Calculated properties

A freestanding sheet of MnSeTe (space group P3m1) (1-layer slab) was studied in HSE06 hybrid DFT (remark: doubtful), where its E_vac − E_F equals 4.9 eV.